Computed values

r2SCAN+rVV10 gives Ni adatom on a free-standing 1H-MoSe2 monolayer with a V_Se2 column vacancy (top and bottom Se of the same column missing) (remark: this method missed its lab check; the top is a crossing of two electronic states) an energy relative to the free atom (at the transition state for passing through) of -2.53 eV, an energy relative to bulk Ni (at the transition state for passing through) of 2.31 eV and an energy relative to an adatom on the pristine sheet (at the transition state for passing through) of 0.31 eV.